{"formula": "Y-doped layered hexagonal Al0.83Sc0.17N (4.17% of cation sites, layers held flat)", "case": "zero pressure, one Al38Sc8Y2N48 SQS", "xc": "r2SCAN+rVV10", "Q_Bader(Al), mean [e]": 2.51, "Q_Bader(Y), mean [e]": 1.95, "Q_Bader(Sc), mean [e]": 1.88, "Q_Bader(N), mean [e]": -2.38}